Calculated properties

LAK ΔSCF on r2SCAN geometries run on a-InGaO (In:Ga = 1:5), O atom (neighbours Ga at 1.85 Å (which has 4 O), Ga at 1.87 Å (5 O), Ga at 1.93 Å (5 O)), defect-free quenched configuration #3 (remark: not checked against measurements; a learned potential made the glass) finished: oxygen 1s core-level binding energy minus its mean value in the film without defects = 0.09 eV
r2SCAN+rVV10 run on a free-standing (100) film of 6 cation layers cut from cubic (Fm-3m) ZrO2, with 2 H2O taken up on each face per 26 Å² cell (remark: not checked against measurements; the film left that phase as it relaxed, and what it became depends on the search; sensitive to the arrangement of H) finished: mean d(cation–OH) for OH bonded to 2 cations on the face with lower E_vac = 2.21 Å, mean QTAIM charge of OH bonded to 2 cations at the surface with the lower vacuum energy level = -0.68 e
optB88-vdW//rev-vdW-DF2 run on NH3 adsorbed on Mo(110) precovered with 2.3 (EtCp) per nm², 1.75 nm² cell (remark: the same calculation in rev-vdW-DF2 missed its lab check on clean surfaces; the clean surface's cell may differ in width) finished: ΔE_ads relative to the clean surface (positive = weaker adsorption) = 0.54 eV
PBEsol on r2SCAN+rVV10 geometries run on a shorted capacitor of polar (Pca21) Hf0.5Zr0.5O2 (001) between Mo(110) electrodes, 8 cation planes thick, ordered alloy, bcc Mo strained to fit the film, abrupt single-domain model, polarization counted from cubic fluorite, with Al in place of all the outermost cations and 1/2 O removed for each outermost cation at its top interface, polarized toward the top interface (remark: not checked against measurements) finished: out-of-plane E-field in the film (negative if depolarizing) = -2.6 MV/cm
HSE06 ΔSCF on r2SCAN+rVV10 geometries run on low-cristobalite SiO2 (101) facet terminated by single silanols at 4.9/nm², Ir atom (in a molecule with no bond to the surface; bonded to 9 C) of intact adsorbed (1,3-cyclohexadiene)(methylcyclopentadienyl)iridium, at a coverage of 0.61/nm² (remark: its lab check passed, but had no case like this; its calibration, in a metal, may not carry over; less sure for a transition metal in a compound) finished: BE(Ir 4f7/2) relative to E_vac of the surface prior to adsorption (single-line experimental calibration) = 66.44 eV
ωB97M(2) with measured sublimation enthalpies and rev-vdW-DF2's formation energy of the solid run on overall reaction 5 TiCl4(g) + 16 SiH2Cl2(g) ⟶ Ti5Si3(s) + 13 SiCl4(g) + 16 H2(g) (remark: the same calculation in ωB97M-V missed its lab check) finished: ΔH_rxn(298 K) = -1.97 eV
r2SCAN+rVV10 run on layered hexagonal (held flat) GaN with In on 16.7% of the cation sites, clamped to the wurtzite phase's (0001) plane at +3% biaxial strain, one quasi-random Ga40In8N48 cell finished: average Bader charge per Ga atom = 1.69 e, average Bader charge per In atom = 1.65 e, average Bader charge per N atom = -1.69 e
CCSD(T)//ωB97X-D3(BJ) run on gaseous GaF3(OMe2), name: (dimethyl ether)trifluorogallium (remark: not checked against measurements) finished: ionization energy without geometry relaxation = 12.51 eV, IP_ad (cation is a complex of weakly interacting fragments) = 10.92 eV, adiabatic electron affinity (anion is a weakly bound complex of fragments) = 0.72 eV, anion VDE (anion is a weakly bound complex of fragments) = 3.50 eV
PBEsol on HSE06 geometries run on GaN, complex formed by a substitutional arsenic impurity at the nitrogen site and a substitutional cadmium impurity at the gallium site, charge 0, spin 1/2, about Cs symmetry, nucleus: Ga with 3 N at 1.92 to 1.94 Å and 1 As at 2.27 Å, 2.27 Å from the atom with the most spin, mean of 2 alike finished: nuclear quadrupole coupling constant (NQCC) of gallium-69 = 12.0 MHz, atomic spin population (Voronoi partitioning) = 0.011 electrons
rev-vdW-DF2 run on subsurface interstitial S in stepped Rh(211), S coverage of 1.4 atoms/nm², most favorable site at most 2.15 Å beneath the surface (remark: a host atom moved far off its site) finished: smallest of the three sulfur vibration frequencies in the rigid-lattice approximation = 290 1/cm, middle of the three vibrational frequencies of S (host atoms fixed) = 291 1/cm, S vib. freq. (fixed host, max. of 3 modes) = 441 1/cm
DD-PBE0 on HSE06 geometries run on cubic In2O3, substitutional vanadium impurity at the indium site, charge 0, spin 1, on the In site with 6 O at a mean 2.19 Å, about C2 symmetry, nucleus: In with 6 O at 2.14 to 2.23 Å, 3.33 Å from the atom with the most spin, mean of 2 alike finished: atomic spin population (Voronoi partitioning) = 0.005 electrons
PW6B95-D3(BJ) on a saddle from the learned potential OrbMol-v2 run on gas-phase reaction MoOCl4 + Si(OH)3(Si(OH)3) → MoO(Si(OH)3)Cl3 + SiCl(OH)3, second reactant: a molecular model of an oxygen vacancy, which is an Si-Si bond; surface modeled: silica (remark: not checked against measurements; DFT didn't confirm this saddle) finished: relative electronic energy ΔE of the singlet TS (separated reactants as zero) = 85.9 kJ/mol
r2SCAN+rVV10 run on orthorhombic (Pca2_1) Hf0.5Zr0.5O2(111) ferroelectric capacitor with Re(0001) electrodes at zero bias, film thickness 6 cation planes, ordered cation arrangement, misfit strain taken up by hcp Re, sharp interfaces, no domain walls, P measured from cubic fluorite (remark: not checked against measurements) finished: zero-field out-of-plane polarisation of the structure at the film centre, referenced to the cubic fluorite phase = 34.2 μC/cm², mid-film electric displacement = 34.7 μC/cm², out-of-plane strain at the film center relative to bulk with the same in-plane lattice parameters = 0.0 %, avg. out-of-plane polar cation–anion offset (bulk) = 0.17 Å
rev-vdW-DF2 run on CHOH* → HCO* + H* on the Si/Ti-terminated C54-TiSi2(131) surface (lattice parameters a < b < c) (remark: this method missed its lab check) finished: intrinsic activation energy of the surface step, from the adsorbed reactant = 0.53 eV
harmonic transition-state theory on RPBE//rev-vdW-DF2 run on reaction IrCp(CO)* → Ir(CO)* + (Cp)* on Ir(100) (remark: an adsorbate's ring lies on the surface, and has nearly left its metal) finished: lg(k_fwd/s⁻¹) at 200 °C = 4.2, lg(k_fwd/s⁻¹) at 300 °C = 5.9, lg(k_fwd/s⁻¹) at 400 °C = 7.1
r2SCAN on HSE06 geometries run on cubic Y2O3, complex formed by a substitutional nitrogen impurity at the oxygen site and hydrogen at an interstitial site, charge -1, spin 1/2, about C1 symmetry, nucleus: N with 1 H at 1.03 Å and 4 Y at 2.32 to 2.43 Å, part of the defect, 2.43 Å from the atom with the most spin (remark: this charge is never the stable one; in a test radical the isotropic part was over 25% off the all-electron value) finished: isotropic ¹⁴N hfcc = 3.41 MHz, axial part b of the ¹⁴N hyperfine interaction (A∥ = a_iso + 2b) = 0.25 MHz
r2SCAN+rVV10 run on amorphous La2Si2O7 network, one H2 molecule, lowest-energy site in one cell, centered 2.39 Å from the nearest atom of the pristine glass, shortest contact H–O 2.21 Å (remark: not checked against measurements; a learned potential made the glass) finished: incorporation energy relative to the isolated gas species (negative if bound) = 0.08 eV, zero-point energy correction to the solution energy = 0.13 eV
DFT-PBEsol run on hydroxylated α-Al2O3(0001) with a bridging OH density of 15.3 nm⁻², band of the umbrella of CH3 bonded to Si (3 modes per cell) at the reacting site before the step O-SiMe3* + AlMe3 → O-AlMe2* + SiMe4 (earlier: SiMe3(NMe2) binds at O-H and loses NMe2 as HNMe2), 1.4 nm² per periodic cell (remark: such values missed their lab check in r2SCAN+rVV10) finished: harmonic band position averaged over modes with intensities as weights = 1187 1/cm
PBE0-D3(BJ)/SMD//B3LYP-D4 run on aqueous-phase Si–N bond scission by H3PO4 + H3O⁺ in the SiCN model cluster Si(CH3)2(NH2)-NHSiH3, 3 additional explicit water molecules, 1 M preassociated etchant, alternative associative pathway, not the lowest path found (remark: this method missed its lab check; rough, as a constrained structure stands in for a saddle; ωB97M-V's Si-N barriers are far below those from measured etch rates) finished: activation free energy at 25 °C (largest rise from the reactants or any earlier minimum) = 37.9 kJ/mol
r2SCAN-D4//ωB97X-D3(BJ) run on the product complex of the gas-phase ligand exchange Ti(CH3CH(CH3)O)4 + SiH2Cl2 → Ti(CH3CH(CH3)O)3Cl + SiH2ClOCH(CH3)2, singlet (remark: not checked against measurements) finished: ΔH_298 with respect to the isolated reactants = -84.7 kJ/mol
DFT-HSE06 run on β-Si3N4 in P63/m, Ti on Si's site next to a vacancy of N, on the N site with 3 Si neighbours at a mean 1.73 Å, net spin 0 μB at charge -1 and 1 μB at charge -2, in a metastable form at charge -2 (remark: such values missed their lab check) finished: lattice relaxation energy in charge state -1, starting from the relaxed structure of charge state -2 = 0.64 eV, Huang–Rhys factor S for relaxation in charge state -1 from the geometry of charge state -2 = 8.7, ħΩ (charge -1, -1/-2 configuration coordinate) = 60 meV, lattice relaxation energy in charge state -2, starting from the relaxed structure of charge state -1 = 0.64 eV, Huang–Rhys factor S for relaxation in charge state -2 from the geometry of charge state -1 = 8.9, ħΩ (charge -2, -1/-2 configuration coordinate) = 60 meV
r2SCAN on HSE06 geometries run on hexagonal BN, nitrogen antisite on the boron site, at the measured lattice, charge +1, spin 1/2, about D3h symmetry, nucleus: B with 3 N at 1.44 to 1.46 Å, 5.0 Å from the atom with the most spin, mean of 6 alike finished: nuclear quadrupole coupling constant of ¹¹B = 3.71 MHz, atomic spin population (Voronoi partitioning) = 0.000 electrons
DFT-r2SCAN run on a-InGaO (In:Ga = 3:1), H atom (neighbours Ga at 1.54 Å (which has 3 O); nearest O at 2.27 and 2.75 Å) at an O vacancy holding one H (charge 0; as H on metal; the missing O was bonded to 2 In and 1 Ga; nearest metals In at 2.0 Å, Ga at 2.2 Å, Ga at 2.9 Å, In at 3.3 Å and In at 3.6 Å) (remark: a learned potential made the glass; it may ionize in a larger cell; this form is never the stable one in HSE06) finished: N_s↑ − N_s↓ in the atom's PAW sphere = 0.009 electrons
DFT-r2SCAN run on Cu in place of Sc at the Al3Sc(111) / TaN(0001) (WC-type, N-terminated) coincidence interface, one solute per 0.87 nm² of interface, lattice-matched at 1:4 surface cells with a 0° twist, mismatch strain of -1.6% and -1.6% taken up by TaN (remark: this method missed its lab check; an idealized interface, with no sites tried inside the TaN; the conductor would break within itself first; the fracture surfaces are metastable) finished: Δ(2γ_int) per solute atom in the Rice-Wang model, solute on the TaN fracture surface (negative = embrittling) = 0.98 eV, ΔW_sep/A, solute on the TaN fracture surface = 0.18 J/m^2